YCu3Al4O12 (Im-3)
functional: B3LYP
heat of formation: -2.35 eV per atom

Y2Si2O7 (C2/c)
functional: r2SCAN+rVV10
heat of formation: -3.46 eV per atom

Pd3Pt3SnSi2 (P-6)
functional: DFT-r2SCAN
heat of formation: -0.66 eV per atom

Ta11Pd20Hg8 (Immm)
functional: r2SCAN+rVV10
heat of formation: -0.31 eV per atom

HfRe (Pm-3m)
functional: DFT-PBEsol
heat of formation: -0.28 eV per atom

Ni2BeSi (Fm-3m)
functional: DFT-r2SCAN
heat of formation: -0.52 eV per atom

In4As3P (P-43m)
functional: r2SCAN+rVV10
heat of formation: -0.35 eV per atom

Li2ZrN2 (P-3m1)
functional: r2SCAN+D4
heat of formation: -1.36 eV per atom

Cu(N2)(PF6) (P213)
functional: r2SCAN+rVV10
heat of formation: -1.96 eV per atom

Pt63Bi (Fm-3m)
functional: DFT-r2SCAN
heat of formation: 0.01 eV per atom

Pt5Zn2Ge (Pbam)
functional: DFT-r2SCAN
heat of formation: -0.50 eV per atom

In3Se4S (Cm)
functional: r2SCAN+rVV10
heat of formation: -0.55 eV per atom

Cs3BiO3 (P213)
functional: r2SCAN+rVV10
heat of formation: -1.54 eV per atom

NiHf31O64 (Cm)
functional: DFT-r2SCAN
heat of formation: -3.65 eV per atom

La9O9(O3)(O2)4 (C2/m)
functional: DFT-r2SCAN
heat of formation: -2.90 eV per atom

RbV4O10 (Immm)
functional: DFT-r2SCAN
heat of formation: -2.54 eV per atom

SrPdSe (Cmcm)
functional: DFT-r2SCAN
heat of formation: -1.33 eV per atom

NaTi3Ru2IrAlBi (I-4m2)
functional: DFT-r2SCAN
heat of formation: -0.75 eV per atom

Cu4BC3N2 (P3m1)
functional: r2SCAN+rVV10
heat of formation: -0.01 eV per atom

KLa2AlSe5 (I4/mcm)
functional: DFT-r2SCAN
heat of formation: -1.86 eV per atom

Mg3Al2Ge3P8 (P-4)
functional: DFT-r2SCAN
heat of formation: -0.47 eV per atom

In4AsP3 (P63mc)
functional: r2SCAN+rVV10
heat of formation: -0.35 eV per atom

Cs2Pd3Te4 (Fmmm)
functional: r2SCAN+rVV10
heat of formation: -0.75 eV per atom

Zr2CSb2 (P-3m1)
functional: DFT-r2SCAN
heat of formation: -0.68 eV per atom

NaZn4Ga (P-6m2)
functional: r2SCAN+rVV10
heat of formation: -0.03 eV per atom

Na2GeO3 (Cc)
functional: DFT-r2SCAN
heat of formation: -1.90 eV per atom

Ta2WAu2C2 (R3m)
functional: DFT-r2SCAN
heat of formation: -0.32 eV per atom

Ag2CdSnSe4 (I-4)
functional: r2SCAN+rVV10
heat of formation: -0.39 eV per atom
observed: Ag2CdSnSe4 (orthorhombic, Cmc21): formation enthalpy = -300.8 kJ/mol, or -0.3897 eV/atom (298 K, EMF)

AgBiI4 (P4122)
functional: r2SCAN+rVV10
heat of formation: -0.43 eV per atom

Zr2SnO5 (P21)
functional: DFT-r2SCAN
heat of formation: -3.07 eV per atom

Mg2Pt2Sc2O9 (P-3c1)
functional: DFT-HSE06
heat of formation: -2.16 eV per atom

Ti2Ga5Ge (P4/mmm)
functional: DFT-r2SCAN
heat of formation: -0.36 eV per atom